DFT results

The reaction HfCl4 → HfCl3* + Cl* at a full inhibitor layer of pinacolborane (bound by HBpin → BC6H12O2* + ½ H2; 2.7 per nm²), less one molecule per cell, on clean W(110) (surface cell area 1.48 nm²) was studied in r²SCAN+rVV10 (remark: the inhibitors move aside, over an unknown barrier), where its partial charge of the reacting W atom at the transition state from Bader analysis equals 0.04 e, its partial charge of the reacting Hf atom at the transition state from Bader analysis equals 1.88 e and its partial charge of the reacting Cl atom at the transition state from Bader analysis equals -0.70 e.